First-principles data

[r2SCAN+rVV10] Zn and Zr co-doped wurtzite AlN (16.7% and 16.7% of cation sites, respectively), stress-free, one Al32Zn8Zr8N48 SQS, homogeneous ferroelectric reversal along the path through the layered-hexagonal nonpolar reference: mean anion displacement relative to the cations = 1.138 Å, effective charge of an anion over its travel = -2.97 e
[r2SCAN+rVV10] polar Pca2₁ phase of ZrO2 with 3.12 cat.% Mg and compensating vacancies on 1.56% of O sites, unstressed, one Zr31MgO63 SQS, uniform polarization inversion, SA-type oxygen displacement across the cation planes, Pbcm structure on the path: mean anion displacement relative to the cations = 0.707 Å, effective charge of an anion over its travel = -1.99 e